1. α-quartz SiO2 (P3221), C–vacancy complex (C(Si)–V(O)), +1 charge state, S = 1/2, symmetry close to C1: DD-PBE0 on HSE06 geometries (remark: this charge is never the stable one) total net spin on carbon atoms 0.02 electrons, total net spin on oxygen atoms 0.26 electrons, total net spin on silicon atoms 0.72 electrons
2. monoclinic ZrO2 (P21/c), Ga-on-Zr substitution, charge state -1, free-carrier scattering neglected, defect concentration 1 × 10²⁰ cm⁻³, directionally averaged: PBEsol (partly with r2SCAN force constants) + T-matrix and Boltzmann transport (remark: the same calculation in r2SCAN missed its lab check on dopants that give free carriers; the defect's scattering is probably a little low; the host's anharmonic force constants fit less well than usual) loss of lattice thermal conductivity (LTC) at 300 K 14 %, 1/κ_defective − 1/κ_pristine at 300 K 15 m K/kW
3. H–N bond scission of NH* to H* + N* over the Co/Si termination of CoSi(100): harmonic transition-state theory on optB88-vdW//rev-vdW-DF2 (remark: the same calculation in rev-vdW-DF2 missed its lab check on barriers) log10(k_1/s⁻¹), forward step, T = 200 °C -0.5, log10(k_1/s⁻¹), forward step, T = 300 °C 1.9, log10(k_1/s⁻¹), forward step, T = 400 °C 3.6, lg(k_rev/s⁻¹) at 300 °C, site-normalised, unit coverages 6.6
4. famatinite-type Cu3AsSe4, crystal structure from r2SCAN: HSE06 (remark: its Fermi surface is small, so slight doping could change this greatly) ρλ along the a axis at constant λ 339 ×10⁻¹⁶ Ω m², ρ₀λ product along c (constant mean free path approximation) 358 ×10⁻¹⁶ Ω m², product of bulk resistivity and electron mean free path ρ_0λ (constant λ, conductivity averaged over directions) 345 ×10⁻¹⁶ Ω m²
5. C2H6 adsorbate on Al-terminated γ-TiAl (110): rev-vdW-DF2 change in zero-point energy upon adsorption 0.01 eV, sum of net atomic Bader charges over the adsorbate -0.05 e, Δφ on adsorption at 1.37 nm² per adsorbate -0.04 eV, maximum harmonic vibrational wavenumber of the adsorbate 3007 1/cm
6. chlorine-on-oxygen substitutional defect in amorphous indium-gallium-zinc oxide (In:Ga:Zn molar ratio of 1:4:1), E_F = E_C, relative to ½Cl2 and ½O2, O site with neighbors Zn (1.96 Å), Zn (1.98 Å), Ga (2.02 Å) and In (2.17 Å) in the pristine host: r2SCAN (remark: a learned potential made the glass; not checked against measurements; one site in one model; in a larger cell the conduction band may take its electrons) formation energy in charge state -1 3.67 eV
7. amorphous HfO2 sandwiched between W(110) electrodes with 6.2 additional O atoms/nm², O atom (bonded to 3 W at 2.09 to 2.15 Å and 1 Hf at 2.25 Å; 1.4 Å outside the electrode's outer plane) in a stack: r2SCAN ΔSCF (remark: atoms' shifts narrowly missed their lab check; one small model of the interface; the stack has a lower, rebuilt form; the oxide's binding energies are probably too high) BE(O 1s) from the Fermi level after calibration against a single measured line 531.21 eV
8. third transition state in the aqueous cleavage of the Si-N bond of Si(NH2)F2-N(SiH3)2 (a cluster model of silicon nitride) by water, 3 further explicit waters, in pure water, associative path; at this point: Si-O forms: B3LYP-D4/C-PCM distance between the central Si and the leaving N 1.745 Å, modulus of the imaginary frequency ω_i 59 1/cm, Si···O distance for the bond being formed 2.978 Å, angle between the incoming and leaving groups at the reaction center 174 degrees
9. aqueous Ge-Si scission with F⁻ as the etching species (Ge(SiH3)3-SiH3 cluster for SiGe), 3 additional explicit water molecules, 1 M etchant, direct pathway without adduct formation: ωB97M-V/SMD//B3LYP-D4 (remark: this method missed its lab check) relative electronic energy of the pre-reactive complex (separated reactants set to zero) -22.6 kJ/mol, electronic energy of the first transition state relative to the separated reactants (Ge-F forms and Ge-Si breaks) 117.6 kJ/mol, electronic energy of the intermediate (bond cleaved, new group on the center) relative to the separated reactants 110.8 kJ/mol, electronic energy of the second transition state relative to the separated reactants (Ge-O forms and H transfer) 136.3 kJ/mol, electronic energy change from the isolated reactants to the product complex 14.9 kJ/mol
10. free-standing brookite TiO2(100) slab with 6 cation layers, NH3 adsorbed on both surfaces at 1 per 28 Å² each, indexed to lattice parameters 9.2, 5.4 and 5.1 Å: r2SCAN on r2SCAN+rVV10 geometries (remark: not checked against measurements; these methods wrongly put other TiO2 phases below rutile) energy relative to bulk rutile (P42/mnm) and isolated NH3 at 0 K 78.0 meV per cation, excess energy of the underlying bulk polymorph over bulk rutile (P42/mnm) -28.7 meV per cation
11. Dy2O3 (Ia-3), C-on-O substitution: DD-RSH-CAM (remark: the host's gap may be too wide; 4f levels left out) (+2/0) charge transition level above the VBM 4.03 eV, (+2/0) charge transition level below the CBM 2.71 eV, (0/−1) charge transition level above the VBM 4.42 eV, (0/−1) charge transition level below the CBM 2.32 eV, (−1/−2) charge transition level above the VBM 5.14 eV, (−1/−2) charge transition level below the CBM 1.60 eV
12. Cu2O(100) model of Cu native oxide with 5.6 bridging OH nm⁻² compared with amorphous SiO2 with 4.1 OH nm⁻², initial uptake of Hf(NO3)4 with no inhibitor, at 10 Pa precursor: transition-state theory on r2SCAN+rVV10 (no better than guessing on published processes) (remark: this method missed its lab check on sticking probabilities; first steps on ideal surfaces, not a film's selectivity; one patch of a glass that a learned potential made; the slab has a lower form; this approach missed its lab check on selectivity) log10(rate on oxidised Cu / rate on SiO2) at 250 °C 2.6, log10(rate on oxidised Cu / rate on SiO2) at 350 °C 3.2
13. MoO2Br2 bound to the (001) face of β-Mo2N terminated by both molybdenum and nitrogen: detailed balance with unit sticking on optB88-vdW//rev-vdW-DF2 (remark: the same calculation in rev-vdW-DF2 missed its lab check on binding energies) base-10 logarithm of the desorption rate constant in s⁻¹ at 200 °C -39.3, base-10 logarithm of the desorption rate constant in s⁻¹ at 300 °C -29.2, base-10 logarithm of the desorption rate constant in s⁻¹ at 400 °C -22.1
14. gas-phase NbBr5 + SiH3 abstraction product complex before separation into NbBr4 and SiH3Br, doublet state: ωB97X-D3(BJ) entropy with respect to the infinitely separated reactants (298 K, 1 bar) -131.7 J/(mol K), total Hirshfeld charge of the reactant 1 fragment -0.15 e, α minus β electron population on the first reactant's atoms 0.99
15. amorphous indium gallium zinc oxide with an atomic ratio of In:Ga:Zn = 1:2:1, O atom (bonded to 2 In and 1 Ga; 3.22 Å from the defect) at an O vacancy (charge 0; the missing O was bonded to 3 In; nearest metals In at 1.8 Å, In at 2.0 Å, In at 2.6 Å, Ga at 3.4 Å and Ga at 4.0 Å): r2SCAN (remark: not checked against measurements; a learned potential made the glass; includes a lasting rearrangement of the glass; with the core hole its sign may differ) initial-state O 1s core-level shift (CLS) from the mean O binding energy in the defect-free film -0.27 eV, initial-state ΔBE(O 1s) vs. the same atom without the defect 0.03 eV
16. clean (110) surface of tungsten, reaction Hf(NMe2)4 → Hf(NMe2)3* + NMe2* (Hf(NMe2)4 = tetrakis(dimethylamido)hafnium) at a full inhibitor layer of iodoethane (bound by EtI → C2H4* + I* + ½ H2; 2.7 per nm²), less one molecule per cell,, 1.48 nm² supercell: rev-vdW-DF2//r2SCAN+rVV10 (remark: not checked against measurements; the inhibitors move aside, over an unknown barrier; the reference layer relaxed to a lower form) E(adsorbed products) − E(separated reactants) -0.26 eV
17. the transition state of the gas-phase protolysis MoO2I2 + HCl → MoO2ClI + HI, singlet path: ωB97X-D3(BJ) incipient H–I bond distance 1.76 Å, MBO of the forming H–I bond 0.64
18. CH2 + O → CH + OH reaction with all species adsorbed on Ru(10-11): RPBE//rev-vdW-DF2 E_act vs. separately adsorbed reactants 1.11 eV
19. aqueous cleavage of the Si-Si bond of SiH2-SiH2 in the ring SiH2(SiH2)3 (a cluster model of amorphous silicon) by HF, 3 additional explicit water molecules, 1 M etchant, associative mechanism: r2SCAN-D4/SMD//B3LYP-D4 (remark: this method missed its lab check) Δ‡G at 25 °C (greatest increase from the reactants or any preceding local minimum) 68.1 kJ/mol, log10 k (Eyring, per bond, k in s⁻¹, 25 °C, 1 M etchant) 0.9
20. cod adlayer on Pt(111), 1.69 nm² cell, cod: 1,5-cyclooctadiene: optB88-vdW//rev-vdW-DF2 (remark: not checked against measurements; lies above a mixture of thinner and denser layers in rev-vdW-DF2) mean adsorption energy per adsorbate at 2.4 per nm² (negative values mean binding) -1.97 eV
21. RhF⁻ formation by electron attachment to gas-phase RhFCl with loss of a neutral chlorine atom: B2GP-PLYP-D3(BJ)//ωB97X-D3(BJ) (remark: not checked against measurements; a ground state's spin is unsure) thermochemical threshold at 0 K 2.20 eV
22. AlSb, Si-on-Sb substitution, defects of charge -1 at 1 × 10²⁰ cm⁻³, no scattering by free electrons or holes: r2SCAN + T-matrix and Boltzmann transport (remark: this method missed its lab check on dopants that give free carriers; the defect's scattering is probably a little low) ⟨τ_ph-def⁻¹⟩ at 0.5 THz (IFC perturbation only) 0.0013 ns⁻¹, ⟨τ_ph-def⁻¹⟩ at 1 THz (IFC perturbation only) 0.036 ns⁻¹, ⟨τ_ph-def⁻¹⟩ at 1.5 THz (IFC perturbation only) 0.56 ns⁻¹, ⟨τ_ph-def⁻¹⟩ at 2 THz (IFC perturbation only) 3.0 ns⁻¹, ⟨τ_ph-def⁻¹⟩ at 3 THz (IFC perturbation only) 3.3 ns⁻¹
23. amorphous Ga-Zn mixed oxide with a molar Ga-to-Zn ratio of 1:1, H atom (neighbours Ga at 1.62 Å (which has 3 O), Zn at 1.93 Å (3 O); nearest O at 2.77 and 2.92 Å) at an O vacancy holding one H (charge 0; as H on metal; the missing O was bonded to 2 Ga and 1 Zn; nearest metals Zn at 1.8 Å, Ga at 1.9 Å, Ga at 2.1 Å, Zn at 3.4 Å and Ga at 3.5 Å): r2SCAN (remark: not checked against measurements; a learned potential made the glass; this form is never the stable one in HSE06) isotropic hyperfine constant A_iso of ¹H 69.4 MHz, smallest-magnitude principal value of the ¹H hyperfine tensor 61.6 MHz, second-strongest principal hyperfine coupling to the hydrogen-1 nucleus 63.7 MHz, principal value of A(¹H) with the largest magnitude 82.9 MHz
24. hydroxylated α-Al2O3(0001) with a bridging OH density of 15.3 nm⁻², band of the O-H stretch of hydrogen-bonded OH bonded to two Al (the highest in wavenumber of 3 such; one mode per cell) at the reacting site after the step O-H* + MoF6 → O-MoF5* + HF, cell area 1.4 nm²: rev-vdW-DF2 (remark: such values missed their lab check in r2SCAN+rVV10; the product may have lower forms) harmonic vibrational frequency 3692 1/cm
25. one additional In atom in normal-density a-SiO2 (bond-switching model), net charge +1, mean of the cells: r2SCAN+rVV10 on r2SCAN geometries (remark: not checked against measurements; the glass is a bond-switching model) overall barrier to travel 10 Å from the most stable position 1.01 eV
26. amorphous indium gallium zinc oxide with an atomic ratio of In:Ga:Zn = 3:1:2, O atom (bonded to 1 In, 1 Ga and 1 Zn; 2.58 Å from the defect) at an O vacancy holding one H (charge +1; as H on metal; the missing O was bonded to 3 In and 1 Ga; nearest metals In at 2.0 Å, In at 2.2 Å, In at 2.3 Å, Ga at 2.8 Å and Zn at 3.2 Å): r2SCAN (remark: such values missed their lab check; a learned potential made the glass) C_Q(¹⁷O) 4.56 MHz, quadrupole asymmetry parameter η 0.35
27. ZnInGaO4 (R3m), W-on-In substitution: DD-RSH-CAM ZPL energy for hole capture by the +2 charge state 2.85 eV, d_FC (hole capture, initial charge state +2) 1.09 eV, mean phonon energy of the q → q + 1 hole-capture transition with q = +2 76 meV, lower bound on the electron–phonon coupling strength (Huang–Rhys S) for hole capture at defect charge +2 14.3, ΔE_b (classical, nonradiative hole capture, q = +2) 0.71 eV, emission peak energy for radiative hole capture in charge state +2 1.76 eV
28. amorphous indium gallium zinc oxide with an atomic ratio of In:Ga:Zn = 3:2:1, O atom (bonded to 2 In and 2 Ga at 1.88 to 2.24 Å), quenched structure 2, no defects: HSE06 on r2SCAN geometries (remark: such values missed their lab check; a learned potential made the glass; the sign means little, as η is near 1) C_Q(¹⁷O) 3.09 MHz
29. amorphous In-Ga mixed oxide with a molar In-to-Ga ratio of 1:5, O atom (bonded to 3 Ga; 3.37 Å from the defect) at an O vacancy (charge +2; the missing O was bonded to 3 Ga; nearest metals Ga at 2.0 Å, Ga at 2.1 Å, Ga at 2.5 Å, In at 3.0 Å and Ga at 3.3 Å): LAK on r2SCAN geometries (remark: such values missed their lab check; a learned potential made the glass) C_Q(¹⁷O) 4.42 MHz
30. (0001)-oriented β-Si3N4 covered by NH2 and NH species at respective areal densities of 6.0 and 6.0 per nm², etch step (*N)2(*NH)SiF + HF(g) → (*N)2SiF2···*NH2 (HF adding across the Si-N back bond (to *NH); biaxially strained by +2%), 1.56 nm² surface cell: r2SCAN+rVV10 Si-F distance at the transition state (a bond that the reaction forms) 2.27 Å, N-H distance at the transition state (a bond that the reaction forms) 1.04 Å, fluorine–hydrogen separation in the transition state for the bond that breaks 1.61 Å, TS imaginary frequency (lower bound) 252 1/cm
31. gaseous AlH(tBu)⁺, singlet, cation of: (tert-butyl)hydridoaluminium: ωB97X-D3(BJ) zero-point vibrational energy 3.469 eV
32. gaseous BiH3⁺, doublet, rearranged, cation of: bismuth trihydride: ωB97X-D3(BJ) net atomic charge of bismuth in the Hirshfeld scheme 0.81 e, least positive Hirshfeld partial charge among the hydrogen atoms 0.00 e, maximum Hirshfeld atomic charge q_max(H) 0.10 e, Hirshfeld spin on Bi 0.95, lowest Hirshfeld spin population on a single H atom 0.01, maximum Hirshfeld N_α − N_β on one H atom 0.02